DFT (PBEsol) run on VSiO4 (space group I41md) finished: conduction-band effective mass = 1.74 m_e
LDA+U run on CdH2O2, sheet finished: conduction-band effective mass = 0.43 m_e